[DFT-LDA] CrAsBr (P3m1): net magnetic moment μ = 0.69 μB/atom
[r2SCAN meta-GGA] orthorhombic Fe2CoNi3B6 (#38), Pd-for-Ni substitution (Pd_Ni) (site 2 of 2), 1 in every 6 substituted: average DOS within approximately ±0.4 eV of the Fermi level = 0.307 states/eV per atom, spin polarization near the Fermi level = -4.18 %, net spin magnetic moment per cell = 7.593 Bohr magnetons, highest spin moment of any atom = 1.667 Bohr magnetons
[PBE+D3(BJ)] trigonal Sn2S3Se (#156), Cl-for-S substitution (Cl_S) (site 3 of 3), 1 in every 12 substituted: a = 3.732 Å, length of lattice vector c = 11.71 Å, mean dopant–neighbour distance over the 3 closest atoms = 2.765 Å, relative variation of the volume per atom = 1.036 %
[optB88-vdW] rhombohedral Hf2ZrS6 (#148), two-dimensional crystal, 1-layer-thick film: cleaving energy = 0.39 J/m2
[DFT (PBEsol)] monoclinic Si5C3Ge2 (#8) (remark: doubtful: it relaxed to a cell whose proportions differ from the given one's by over 8%): average DOS within approximately ±0.4 eV of the Fermi level = 0.176 states/eV per atom
[SevenNet-0 (machine-learned potential)] cubic Co (#227), (001) face, thickness t = 5.9 Å: surface energy per unit area = 2.29 J/m2 [experiment: Co (phase not stated): mean surface energy 2.282 J/m² (high temperature, printed temperature unit doubtful)]
[DFT (PBEsol)] triclinic In3As2Sb (#1), Si-for-In substitution (Si_In) (site 6 of 6), 1 in every 12 substituted (remark: doubtful): substitution energy = 0.86 eV
[rev-vdW-DF2] orthorhombic Mo2SeTe3 (#25), Sb-for-Te substitution (Sb_Te) (site 1 of 3), 1 in every 12 substituted (remark: doubtful): unit cell dimension b = 13.79 Å, length of lattice vector c = 5.998 Å, relative variation of the volume per atom = -1.048 %